Calculated properties

Calculations on VNi (space group P4/mmm) with MS2 yield a D(E) averaged from about 0.2 eV below to about 0.2 eV above E$_{F}$ of 0.832 states/eV per atom and an average v$_{F}$ of 3.795 10⁵ m/s.